Task: estimate the DFT-r2SCAN result for CaMg7SeSTe6 (space group Pm) (remark: doubtful: the cell and its end members may not have kept one structure).
Answer: alloy formation enthalpy from the Pm parent compounds Mg<sub>8</sub>SeSTe<sub>6</sub> and Ca<sub>8</sub>SeSTe<sub>6</sub> 24.70 meV atom⁻¹